DFT results

Calculations on the coincidence interface of Cu(111) with Ti(0001) (matched at 4:3 surface cells, rotated by 30°, Ti strained by -0.6% and -0.6%) with r²SCAN (remark: an idealized interface) yield a lowest formation energy of an interfacial Cu vacancy (against bulk Cu) of 0.73 eV and a lowest formation energy of an interfacial Cu interstitial (against bulk Cu) of 1.30 eV.